With PBEsol, we obtain for PbSi<sub>5</sub>Ge<sub>5</sub>C (Cm, No. 8) a mean distance from the Pb site to its 2 nearest neighbours of 2.379 Å.
Calculations on PbSn<sub>3</sub>O<sub>4</sub> (Cm, No. 8) with rev-vdW-DF2 yield a mean distance from the Pb site to its 2 nearest neighbours of 2.319 Å.